According to transition-state theory on r2SCAN+rVV10, tricarbonyl(cycloheptatriene)molybdenum adsorbed on amorphous SiO2 with 4.1 OH per nm² (1.45 nm² cell, gas at 10 Pa) (remark: not checked against measurements; one patch of a glass that a learned potential made; the slab has a lower form) has a log10 of the equilibrium fractional coverage by the intact molecule, ignoring reactions (250 °C) of -5.0.